DFT results

| crystal | space group | method | result |
|---|---|---|---|
| Cs2GaNpBr6 | C2/m | r2SCAN+U | magnetization 0.12 T |
| C18H34MnN4O14 | P-1 | r2SCAN+rVV10 | magnetization 0.093 T |
| VPd5As | P4/mmm | r2SCAN | magnetization 0.23 T; degree of spin polarisation at the Fermi energy 58 % |
| O22V9 | P1 | r2SCAN+U | magnetization 0.032 T |
| La7OsBr12 | R-3 | r2SCAN+rVV10 | magnetization 0.017 T |
| CeCl6NaPu | P4_2nm | r2SCAN+U | magnetization 0.29 T |
| F3Mn2O | Pnma | r2SCAN+U | magnetization 1.43 T |
| CoMnO12V4 | P1 | r2SCAN+U | magnetization 0.38 T |
| CeI6Sr2 | C2/m | r2SCAN+rVV10 | magnetization 0.059 T; degree of spin polarisation at the Fermi energy 100 % |
| F15VZr3 | R-3c | r2SCAN+U | magnetization 0.10 T |
| Fe2Rh2Pt5 | Fmmm | r2SCAN | magnetization 0.88 T; degree of spin polarisation at the Fermi energy -11 % |
| Ni7Zn3 | C2/m | r2SCAN | magnetization 0.26 T; degree of spin polarisation at the Fermi energy -41 % |
| Ni2Pd5 | I4/mmm | r2SCAN | magnetization 0.39 T; degree of spin polarisation at the Fermi energy -64 % |
| In5Ir6Mn | Cmmm | r2SCAN | magnetization 0.29 T; degree of spin polarisation at the Fermi energy 23 % |
| AmS6Y3 | P2_1/m | r2SCAN | magnetization 0.30 T |
| AgAs2La2MnO2 | P-4m2 | r2SCAN | magnetization 0.30 T; degree of spin polarisation at the Fermi energy 100 % |
| Cl6KPaTl | P-31c | r2SCAN+rVV10 | magnetization 0.038 T |
| Ga5Gd3Ni | P-62m | r2SCAN | magnetization 0.47 T; degree of spin polarisation at the Fermi energy 5 % |
| BiCrIrO6 | P42nm | r2SCAN+U | magnetization 0.22 T; degree of spin polarisation at the Fermi energy 52 % |
| CrCu2Rh5 | I4/mmm | r2SCAN | magnetization 0.14 T; degree of spin polarisation at the Fermi energy 36 % |
| RbPuF6 | R-3 | r2SCAN+U | magnetization 0.26 T |
| C10H12MnN2O8S2 | P21/c | r2SCAN+rVV10 | magnetization 0.17 T |
| K2NaCeF8 | I-4m2 | r2SCAN | magnetization 0.060 T; degree of spin polarisation at the Fermi energy -100 % |
| Ba8O2Pt | C2/m | r2SCAN+rVV10 | magnetization 0.011 T; degree of spin polarisation at the Fermi energy -7 % |